Calculated properties

Crystal; Symmetry; Theory; Result
LiMg₂BC₂; P4₂/mnm, tetragonal; PBE; net spin moment 0.00 μB/atom
MgTh₂N₃I; P3̄m1, trigonal; r²SCAN+rVV10; "mass density 7.95 g/cm^3; formation energy with respect to competing phases 116 meV per atom; atomization energy per atom 5.97 eV atom⁻¹"